Calculated properties

Compound  Case  Functional  Remark  Result
layered hexagonal (held flat) AlN with Mg on 8.33% of the cation sites and Zr on 8.33% of the cation sites  clamped to the wurtzite phase's (0001) plane at +3% biaxial strain, one quasi-random Al40Mg4Zr4N48 cell  r2SCAN  not checked against measurements  energy relative to the wurtzite film 144.0 meV per formula unit
bare Ru(0001)  band of the bend of CH bonded to two C (mixed with the bend of CH bonded to two C and Ru; one mode per cell) at the reacting site before the step C5H5* + H* → CpH (earlier: CpH dissociates at a bond to H), 1.0 nm² cell  r2SCAN+rVV10  not checked against measurements  infrared intensity (per cell, field normal to the surface) 0.3 km/mol
In–O bond cleavage in In(OH)2(H2O)-OIn(OH)2(H2O) (a cluster model of In2O3) by aqueous NH2OH attacking through its O atom  3 further explicit waters, etchant at 1 mol/L, a path on which the metal first binds the new group  ωB97M-V/SMD//B3LYP-D4  this method missed its lab check; includes the metal's uptake of water; the metal may hold too few waters; forms with a further bridge, which can be much lower, were left out  electronic energy of the reactant complex relative to the separated reactants -106.5 kJ/mol; electronic energy of the first transition state relative to the separated reactants (In-N forms) -98.6 kJ/mol; electronic energy of the first intermediate relative to the separated reactants (with the bond whole and a new group other than water on the metal) -137.0 kJ/mol; electronic energy of the second transition state relative to the separated reactants (In-O forms and In-N breaks) -78.1 kJ/mol; electronic energy of the third transition state relative to the separated reactants (In-O breaks) -96.5 kJ/mol
OH-terminated α-cristobalite SiO2(101) with 4.9 OH nm⁻² as single silanols  reaction O-WF5* + AcOH → O-WF4(OAc)* + HF (co-reactant's ligand exchange; following O-H* + WF6 → O-WF5* + HF; the grafted W is bonded to one O of the surface), 1.63 nm² cell  transition-state theory on r2SCAN+rVV10  this method missed its lab check on barriers; a lower path may exist; the products lie above the transition state  log10 of the rate of crossing the barrier in s⁻¹ (from the gas at 1 Torr, per free site, 200 °C) -1.5; log10 of the rate of crossing the barrier in s⁻¹ (from the gas at 1 Torr, per free site, 300 °C) -1.4; log10 of the rate of crossing the barrier in s⁻¹ (from the gas at 1 Torr, per free site, 400 °C) -1.2; log10 of the rate constant of crossing the barrier in s⁻¹ (from the adsorbed state, 100 °C) -1.8; log10 of the rate constant of crossing the barrier in s⁻¹ (from the adsorbed state, 200 °C) 1.0; log10 of the rate constant of crossing the barrier in s⁻¹ (from the adsorbed state, 300 °C) 2.7
OH/H-terminated Si0.5Ge0.5(100), OH on the dimer Si and H on the dimer Ge, alternating sides along the row  reaction O-H* + SiH3(NiPr2) → O-SiH3* + HNiPr2 (first ligand exchange), 1.22 nm² cell  ωB97M-V//r2SCAN+rVV10 with a CCSD(T) cluster correction  not checked against measurements; one random arrangement of the alloy  adsorption energy before reaction (negative if bound) -0.75 eV; reaction energy (from the separated reactants to the separated products) -0.90 eV; reaction energy (from the separated reactants to the adsorbed products, before desorption) -1.28 eV; desorption energy of the gaseous product 0.38 eV
amorphous In-Ga-Zn oxide (In:Ga:Zn = 10:1:1)  O atom (bonded to 4 In at 2.18 to 2.31 Å), defect-free, quenched sample 5  LAK on r2SCAN geometries  such values missed their lab check; a learned potential made the glass  quadrupole coupling C_Q of ¹⁷O 2.94 MHz
amorphous Ga-Zn oxide (Ga:Zn = 1:1)  Zn atom (bonded to 4 O; 3.87 Å from the defect) at an O vacancy (charge 0; the missing O was bonded to 1 Ga and 3 Zn; nearest metals Zn at 1.5 Å, Zn at 1.6 Å, Zn at 1.9 Å, Ga at 1.9 Å and Zn at 3.7 Å)  r2SCAN  not checked against measurements; a learned potential made the glass; with the core hole its sign may differ  initial-state Zn 1s binding-energy shift (relative to its element's mean in the defect-free film) -0.27 eV; initial-state Zn 1s binding-energy shift (relative to the same atom without the defect) -0.05 eV
N(CH3)2/θ-CuAl2(101) (Al/Cu-terminated)  1.41 nm² cell  rev-vdW-DF2  the surface itself rearranges; may be far too high, as forms that rebuild the surface were set aside  work function (6.4 per nm²) 3.41 eV; mean Bader charge per adsorbate (6.4 per nm²) -0.77 e
amorphous form of In2O3  O atom (neighbours In at 2.10 Å (which has 5 O), In at 2.18 Å (5 O), In at 2.19 Å (3 O), In at 2.29 Å (5 O); 2.51 Å from the defect) at an O vacancy holding two H (charge 0; as two H on metals; the missing O was bonded to 4 In; nearest metals In at 2.1 Å, In at 2.2 Å, In at 2.4 Å, In at 2.9 Å and In at 3.9 Å)  HSE06 ΔSCF on r2SCAN geometries  not checked against measurements; a learned potential made the glass  core-level O 1s binding-energy shift (relative to its element's mean in the defect-free film) 0.22 eV
AlAs  Te at the As position (Te_As), charge +1, atom: Al with 3 As at 2.43 Å and 1 Te at 2.69 Å, 2.7 Å from the defect  r2SCAN  -  Bader charge of Al (ground state) 1.97 e; change in the Bader charge of Al (from the perfect crystal) -0.02 e
AlN  N–Ge complex (N_i–Ge_Al), charge -2, Cs symmetry, atom: the defect's N, with 1 Ge, 4 Al and 3 N as neighbours  r2SCAN  -  single-atom (Einstein) wavenumber (stiffest axis, with all other atoms held) 853 cm-1; single-atom (Einstein) wavenumber (middle axis, with all other atoms held) 599 cm-1; single-atom (Einstein) wavenumber (softest axis, with all other atoms held) 509 cm-1
wurtzite-type AlN with zinc substituted on 16.7% and hafnium on 16.7% of the cation sites  (0001) film at 0% biaxial strain, one quasi-random Al32Zn8Hf8N48 cell, lowest unconstrained path found for polarization reversal in 48 formula units  r2SCAN+rVV10  -  volume per cation site (at the transition state) 22.79 Å³; c/a ratio (at the transition state) 1.586; calculated band gap (at the transition state) 2.2 eV